DFT results

hexagonal Rh3Zn (space group P-6m2, no. 187) by HSE03 -> calculated band gap 0.00 eV
rhombohedral NiCo3Ta2 (space group R-3m, no. 166) by r²SCAN -> cell volume per atom 12.4 Å³/atom